Simulation summary

When the aqueous equilibrium [Sn(H2O)5]²⁺ + CH2N5⁻ ⇌ [Sn(CH3N5)(OH)(H2O)2]⁺ + 2 H2O (ligand, in any protonation state: 5-aminotetrazolate) is calculated with ωB97M-V/SMD//B3LYP-D4 with 12 explicit outer waters (remark: this method missed its lab check; the method's mean absolute error on like measurements is 1.8 log units), the log10 of the binding constant at 25 °C is 1.1 and the standard Gibbs energy of reaction at 25 °C is -6.4 kJ/mol.